{"compound": "P2Te3", "space_group": "Pnma", "system": "(010) surface, 3.8 Å film", "method": "LDA", "ionization potential [eV]": 5.17}
{"compound": "InSb3Te6", "space_group": "Cm", "system": "2D slab, layer count 2", "method": "PBE+D3(BJ)", "remark": "doubtful", "ionization potential [eV]": 4.73}
{"compound": "LuScO2Br2", "space_group": "P4mm", "system": "2D slab, layer count 2", "method": "PBE+D3(BJ)", "remark": "doubtful", "ionization potential [eV]": 7.28}
{"compound": "(11-20) Y2ScAlN4 surface", "space_group": "R3m", "system": "film 6.5 angstroms in thickness", "method": "PBEsol", "ionization potential [eV]": 3.25}
{"compound": "(11-20) ZnGaPS surface", "space_group": "R3m", "system": "film 7.6 angstroms in thickness", "method": "HSE06@PBE", "ionization potential [eV]": 6.28}
{"compound": "MgO", "space_group": "Fm-3m", "system": "(001) surface, 8.5 Å film", "method": "PBE", "ionization potential [eV]": 5.24, "experimental value": "MgO (Fm-3m): ionisation energy = 9.1 eV (UPS)"}
{"compound": "(100) GaAl2NAs2 surface", "space_group": "Imm2", "system": "film 5.7 angstroms in thickness", "method": "PBE", "ionization potential [eV]": 5.19}
{"compound": "(100) La2GaAlO6 surface", "space_group": "I4/m", "system": "film 10.8 angstroms in thickness", "method": "PBEsol", "ionization potential [eV]": 6.23}